According to ωB97M-V//ωB97X-D3(BJ), gaseous SnMe2(OH)2 (name: dihydroxodimethyltin) (remark: not checked against measurements) has a vertical ionization energy of 10.25 eV, an adiabatic ionization energy of 9.56 eV, an adiabatic electron affinity of 0.01 eV and an anion vertical detachment energy of 1.61 eV.

According to ωB97M-V//r2SCAN+rVV10, the reaction Pb(hfac)* + F* → Pb vacancy + PbF(hfac)(g) at a top Pb atom (originally bonded to 7 F) on β-PbF2 (111) surface (1.35 nm² cell) (remark: not checked against measurements; the vacancy's form may be peculiar to r2SCAN+rVV10) has a desorption energy of the etch product of 3.04 eV.